cubic diamond (carbon), +1.2% isotropic strain within the (001) plane by PBE => lowest q = 0 optical phonon frequency ν_opt (minus sign if imaginary) 1278 cm^-1
rhombohedral NdNaS2 (R-3m), (0001)-plane biaxial strain: +1%, cell clamped out of plane by PBE => lowest q = 0 optical phonon frequency ν_opt (minus sign if imaginary) 103.1 cm^-1
tetragonal NbBiPb2O6 (P4/mmm) by MACE-MPA-0 (machine-learned potential) => lowest q = 0 optical phonon frequency ν_opt (minus sign if imaginary) -265.3 cm^-1
rhombohedral Mg17La2 (R-3m) by PBEsol => lowest q = 0 optical phonon frequency ν_opt (minus sign if imaginary) 65.74 cm^-1
ferroselite (iron diselenide), +1% isotropic strain within the (010) plane by LDA+U => lowest q = 0 optical phonon frequency ν_opt (minus sign if imaginary) 143.7 cm^-1
InN (F-43m), -2.4% biaxial strain in the (001) plane by PBEsol => lowest q = 0 optical phonon frequency ν_opt (minus sign if imaginary) 458.2 cm^-1
tetragonal ordered Ga0.5Al0.5Sb (P-4m2) by PET-OMAD-S (machine-learned potential) => lowest q = 0 optical phonon frequency ν_opt (minus sign if imaginary) 60.72 cm^-1
AlLuO3 (P3m1) by PBE => lowest q = 0 optical phonon frequency ν_opt (minus sign if imaginary) 116.5 cm^-1, ⟨ε_∞⟩ 3.732, n_avg (long-wavelength limit, mean over directions) 1.932, refractive index difference n_e − n_o -0.099; vs expt.: AlLuO3 (Pnma): refractive index = 1.94 (298 K, Ce-activated)